Calculated properties

Q: What does SevenNet-0 (machine-learned potential) give for EuPbTe2 [R-3m, #166]?
A: The volume is 35.7 Å³/atom.